DFT results

HSE predicts that a neutral Al antisite on the Ga site (Al_Ga) (site 1 of 2) in Ga₃AlN₄ (I4̄2m, tetragonal) (relative to the pure elements, supercell of 32 atoms) (remark: doubtful: it includes the strain energy of another functional's geometry) has a formation energy E_f of -1.85 eV. DFT-LDA predicts that a neutral Se vacancy (V_Se) (site 2 of 5) in Pb₂Cd₆Se₅Te₃ (P1, triclinic) (relative to the pure elements, supercell of 32 atoms) (remark: doubtful: it includes the strain energy of another functional's geometry) has a formation energy E_f of 2.61 eV. r²SCAN+SOC gives a neutral P antisite on the Sb site (P_Sb) in In₄P₂AsSb (P4̄m2, tetragonal) (relative to the pure elements, supercell of 32 atoms) a formation energy E_f of -0.37 eV. vdW-DF2 gives a neutral N vacancy in MgLaNO (Pmc21) (32-atom cell, from the pure elements) (remark: doubtful: it includes the strain energy of another functional's geometry) a formation energy E_f of 3.01 eV. DFT-LDA gives a neutral native S interstitial (Sᵢ) in HfTiS₄ (P2₁/m, monoclinic) (relative to the pure elements, supercell of 36 atoms) (remark: doubtful: it includes the strain energy of another functional's geometry) a formation energy E_f of 0.30 eV. HSE predicts that a neutral Sb vacancy in Ti6CSb2 (P-62m) (27-atom cell, from the pure elements) (remark: doubtful: it includes the strain energy of another functional's geometry) has a formation energy E_f of 3.72 eV. BEEF-vdW predicts that a neutral Cu vacancy (V_Cu) (9-fold site) in LaCu₄Ga₆ (P6̄m2, hexagonal) (relative to the pure elements, supercell of 33 atoms) (remark: doubtful: it includes the strain energy of another functional's geometry) has a formation energy E_f of 0.05 eV. SevenNet-0 (machine-learned potential) predicts that a neutral Ta vacancy (V_Ta) (next to 1 Nb and 7 W) in Ta₃NbW₈ (P3m1, trigonal) (relative to the pure elements, supercell of 36 atoms) has a formation energy E_f of 3.01 eV. HSE gives a neutral Ge vacancy (V_Ge) (next to 2 Ge and 2 Si) in Ge₃Si₂ (I4₁/amd, tetragonal) (Si-rich limit, 30-atom supercell) (remark: doubtful: it includes the strain energy of another functional's geometry) a formation energy E_f of 3.44 eV. r²SCAN gives a neutral Hf vacancy (V_Hf) (16-fold site) in Hf₄SiC₂ (P2₁/m, monoclinic) (relative to the pure elements, supercell of 28 atoms) a formation energy E_f of 4.21 eV. vdW-DF-C09 gives a neutral Rh-on-Mo antisite (site 1 of 2) in Mo2IrRh (Pmm2) (32-atom cell, from the pure elements) (remark: doubtful: it includes the strain energy of another functional's geometry) a formation energy E_f of -0.05 eV. r²SCAN+D3(BJ)-ATM+SOC predicts that a neutral Si vacancy (Vac_Si) in Ti₂VSi₂Ge (Cmmm, orthorhombic) (relative to the pure elements, supercell of 36 atoms) (remark: doubtful: it includes the strain energy of another functional's geometry) has a formation energy E_f of 2.15 eV. GGA-PBEsol gives a neutral Ge vacancy (V_Ge) (next to 2 Ge, 2 Pd and 4 Pt) in Pt₇PdGe₃Si₅ (Pm, monoclinic) (relative to the pure elements, supercell of 32 atoms) a formation energy E_f of 0.89 eV. BLYP gives a neutral Sn-on-Ge antisite (site 5 of 7) in SnGe11 (Pmm2) (24-atom cell, Ge-rich) (remark: doubtful: it includes the strain energy of another functional's geometry) a formation energy E_f of -0.26 eV. GGA-PBEsol gives a neutral Sc vacancy (V_Sc) in ScRhCoIn (F4̄3m, cubic) (relative to the pure elements, supercell of 32 atoms) a formation energy E_f of 4.19 eV. TM gives a neutral Sn vacancy (V_Sn) in MgSnC₂O₆ (R3̄, rhombohedral) (relative to the pure elements, supercell of 40 atoms) (remark: doubtful: it includes the strain energy of another functional's geometry) a formation energy E_f of 2.66 eV. BEEF-vdW predicts that a neutral Cu-on-Pt antisite in Pt2NiAgCu8 (P2/m) (24-atom cell, from the pure elements) (remark: doubtful: it includes the strain energy of another functional's geometry) has a formation energy E_f of 0.14 eV. SCAN+rVV10 gives a neutral native Cd interstitial (Cdᵢ) in Cd₅ZnS₃Te₃ (Cm, monoclinic) (relative to the pure elements, supercell of 36 atoms) (remark: doubtful: it includes the strain energy of another functional's geometry) a formation energy E_f of 1.89 eV. HSE predicts that a neutral O vacancy in LaAg2O4 (C2/c) (28-atom cell, from the pure elements) (remark: doubtful: it includes the strain energy of another functional's geometry) has a formation energy E_f of -0.29 eV. DFT-LDA gives a neutral Au-on-Nb antisite in Zr2NbAu (P4/mmm) (32-atom cell, from the pure elements) (remark: doubtful: it includes the strain energy of another functional's geometry) a formation energy E_f of -0.79 eV. GGA-PBEsol predicts that a neutral Zn antisite on the Mg site (Zn_Mg) in Ca₅MgZn₂ (Fmmm, orthorhombic) (relative to the pure elements, supercell of 32 atoms) has a formation energy E_f of -0.21 eV. AM05 predicts that a neutral As antisite on the Sb site (As_Sb) (site 2 of 2) in Al₄As₃Sb (P3m1, trigonal) (relative to the pure elements, supercell of 64 atoms) (remark: doubtful: it includes the strain energy of another functional's geometry) has a formation energy E_f of -0.85 eV. WC predicts that a neutral Ti antisite on the Bi site (Ti_Bi) in Ti₄GeC₂Bi (P6̄m2, hexagonal) (relative to the pure elements, supercell of 32 atoms) (remark: doubtful: it includes the strain energy of another functional's geometry) has a formation energy E_f of -0.04 eV. PBEsol+SOC predicts that a neutral native Y interstitial (Yᵢ) in CaY₂Te₃ (P3̄m1, trigonal) (relative to the pure elements, supercell of 24 atoms) has a formation energy E_f of 4.10 eV.